Calculated properties

Sr<sub>3</sub>GeS<sub>4</sub> (Pmm2, no. 25) was studied in HSE06, where its calculated band gap equals 1.82 eV.
BiZnO3 (R3) was studied in GW (G₀W₀@r2SCAN), where its calculated band gap equals 1.54 eV.
LiTlRu2O8 (R-3) was studied in HSE06, where its calculated band gap equals 1.05 eV.
CoIr<sub>5</sub> (C2/m, no. 12) was studied in r²SCAN, where its calculated band gap equals 0.00 eV.
Within HSE06, RhPt<sub>3</sub>Cu (P2<sub>1</sub>/m, no. 11) is found to have a calculated band gap of 0.00 eV.
Within HSE06, C18H14N4O2 (P-1) is found to have a calculated band gap of 3.82 eV.
Within r²SCAN, LaMgCuSi<sub>2</sub> (I-4m2, no. 119) is found to have a calculated band gap of 0.00 eV.
Within HSE06, GaCr2Te4 (Fd-3m) is found to have a calculated band gap of 0.00 eV.
Li<sub>2</sub>TlAlSe<sub>4</sub> (I-4, no. 82) was studied in HSE06, where its calculated band gap equals 2.44 eV.
LaCoPdSi2 (I-4m2) was studied in HSE06, where its calculated band gap equals 0.00 eV.
Within GW (G₀W₀@r2SCAN), orthorhombic Ca<sub>2</sub>Ge is found to have a calculated band gap of 0.95 eV.
Li3CrCl6 (R-3) was studied in HSE06, where its calculated band gap equals 4.13 eV.
Within r²SCAN, Fe<sub>3</sub>ZnC (R-3m, no. 166) is found to have a calculated band gap of 0.00 eV.
KNaTe (Pnma, no. 62) was studied in HSE06, where its calculated band gap equals 2.89 eV.
Within GW (G₀W₀@r2SCAN), C<sub>6</sub>H<sub>10</sub>N<sub>4</sub>O<sub>8</sub>S<sub>2</sub>Zn (P-1, no. 2) is found to have a calculated band gap of 7.88 eV.
AcBeH5 (R-3c) was studied in HSE06, where its calculated band gap equals 3.05 eV.